At the DD-PBE0 on HSE06 geometries level, Mo on Ga's site in wurtzite GaN [P63mc] (charge +2, spin 1/2, about Cs symmetry, nucleus: Ga with 4 N at 1.92 to 2.03 Å, 3.22 Å from the atom with the most spin, mean of 2 alike) shows a ⁶⁹Ga quadrupole coupling constant of 29.0 MHz and a spin-up minus spin-down electron count in the atom's Voronoi cell of 0.010 electrons.